Simulation summary

## kesterite SnZnAgCuS₄
B3PW91 results
alloy formation enthalpy from the I4̄2m parent compounds Cu₂ZnSnS₄ and Ag₂ZnSnS₄: 6.550 meV atom⁻¹